| Compound | Symmetry | System | Theory | Result |
|---|---|---|---|---|
| Cu2Sc2Zn15 | R-3m | - | r2SCAN meta-GGA | intrinsic London penetration depth from r²SCAN, with any correction for spin-orbit coupling 57 nm; r2SCAN superconducting coherence length in the clean limit, including any spin-orbit correction 1078 nm; λep⟨(ħω)²⟩ in r²SCAN, including any correction for spin–orbit coupling 109 meV²; logarithmic average phonon frequency ω_log in r2SCAN, including any spin-orbit correction 13.1 meV |
| SrMgPt | Pnma | (101) surface | r2SCAN meta-GGA | vacuum work function 2.60 eV |
| In3Pt4Sr2 | Cmce | - | r2SCAN with the coupling to phonons | electronic specific heat coefficient γ calculated with r2SCAN 12.31 mJ/(mol K²) |
| BaCu2GeS4 | P3121 | - | HSE06 hybrid DFT | aa component of the lattice thermal conductivity tensor at 300 K (phonon Boltzmann equation, DFT-HSE06) 1.59 W/(m·K); bb component of the lattice thermal conductivity tensor at 300 K (BTE with HSE06 force constants) 1.59 W/(m·K); HSE06 κph(300 K) along the crystallographic c axis from the Peierls–Boltzmann equation 1.46 W/(m·K); Λ50 at 300 K (phonon BTE, HSE06) 50.0 nm; orientation-averaged phonon thermal conductivity at 300 K excluding phonon-isotope scattering (BTE with the HSE06 hybrid functional) 1.55 W/(m·K); four-phonon scattering rate normalized to the total rate for heat-carrying phonons at 300 K (BTE at the HSE06 level) 8.9 % |
| Au6Ca2Si | Fm-3m | - | r2SCAN, with independent particles | 365 nm k value of the film 2.08; Re(ñ) of the film at 365 nm 0.95 |
| A-site-ordered perovskite Cr4Cu3O12Y | - | - | r2SCAN+U | relative weight of four-phonon processes in the scattering of heat-conducting phonons at 300 K (r2SCAN+U Boltzmann transport) 7.5 % |
| high-temperature clinoenstatite (magnesium metasilicate) | - | - | Meep, on r2SCAN with the gap of HSE06 | efficiency of one zone of a flat lens at a wavelength of 365 nm 23.7 % |
| Bi2Mo2O9 | Pbcn | - | PBEsol, on the structure from r2SCANh | electronic part of the relative permittivity from the PBEsol functional 6.14 |